{"compound": "PbS2 (lead sulfide)", "space_group": "I4/mcm, #140", "method": "DFT (LDA)", "average volume per atom [A^3/atom]": 22}
{"compound": "MgNb2Ir3", "space_group": "P4/mmm", "method": "hybrid DFT (HSE06)", "average volume per atom [A^3/atom]": 15}
{"compound": "AuCoP (gold cobalt phosphide)", "space_group": "P4/nmm, #129", "method": "SOGGA", "average volume per atom [A^3/atom]": 13}
{"compound": "TiSi3C4", "space_group": "P3m1, #156", "system": "5 GPa", "method": "GFN1-xTB (tight binding)", "average volume per atom [A^3/atom]": 11}
{"compound": "ZrTa3Si4Te4", "space_group": "I4mm, #107", "method": "rVV10", "average volume per atom [A^3/atom]": 22}
{"compound": "ZrPd2In", "space_group": "Fm-3m", "method": "OFR2", "average volume per atom [A^3/atom]": 18}
{"compound": "Cr-Fe-Pd compound CrFe2Pd2", "space_group": "I4/mmm, #139", "system": "3 GPa", "method": "DFT-PBEsol", "remark": "doubtful", "average volume per atom [A^3/atom]": 12}
{"compound": "NaHSe", "space_group": "R-3m, #166", "method": "PBEsol+D3", "average volume per atom [A^3/atom]": 18}
{"compound": "Pd3Ni3CuAu2In3", "space_group": "P-1, #2", "method": "DFT-PBEsol", "average volume per atom [A^3/atom]": 15}
{"compound": "PdIn2", "space_group": "I4/mcm", "method": "DFT-PBEsol", "average volume per atom [A^3/atom]": 20}
{"compound": "HgBe3S2Se2", "space_group": "Pmm2, #25", "system": "-1.6% biaxial strain parallel to (001)", "method": "DFT-PBEsol", "average volume per atom [A^3/atom]": 18}
{"compound": "ZrSe2 (zirconium selenide)", "space_group": "R-3m, #166", "method": "optB88-vdW", "average volume per atom [A^3/atom]": 27}
{"compound": "KCaScF6 (potassium calcium scandium fluoride)", "space_group": "P-6, #174", "method": "PET-MAD-S 1.6 (machine-learned potential)", "average volume per atom [A^3/atom]": 12}
{"compound": "LiZn2GaS4", "space_group": "I-42m", "system": "at 10 GPa", "method": "DFT-PBEsol", "average volume per atom [A^3/atom]": 17}
{"compound": "CaNiCuSi2 (calcium nickel copper silicide)", "space_group": "I-4m2, #119", "method": "hybrid DFT (HSE06)", "average volume per atom [A^3/atom]": 16}
{"compound": "Ti-Ir-Rh-Pt compound TiIrRhPt", "space_group": "Pmmm, #47", "system": "-1.5% [100] uniaxial strain", "method": "DFT (r2SCAN)", "average volume per atom [A^3/atom]": 14}